Calculated properties

Within ωB97M-V/SMD//B3LYP-D4, Ga–N bond cleavage in GaF2(H2O)-NHGa(OH)2(H2O) (a cluster model of GaN) by F⁻ in aqueous solution (3 added explicit waters, c(etchant) = 1 mol/L, via initial addition of the new group to the metal) (remark: this method missed its lab check; the metal has fewer neighbors than in many solids, so may react far more easily than its film; the metal may hold too few waters; ωB97M-V's barriers on metals are below measured ones; forms with a further bridge, which can be much lower, were left out) is found to have a gas-phase electronic term ΔE‡_gas of the Gibbs energy of activation at 25 °C of -19.0 kJ mol⁻¹, a continuum solvation contribution to ΔG‡ at 25 °C of 91.9 kJ mol⁻¹, a ZPE contribution to ΔG‡ at 25 °C of -8.5 kJ mol⁻¹, a thermal enthalpy part of the Gibbs energy barrier at 25 °C of 1.1 kJ mol⁻¹ and an entropic contribution (−TΔS‡) to the Gibbs free energy of activation at 25 °C of -4.9 kJ mol⁻¹.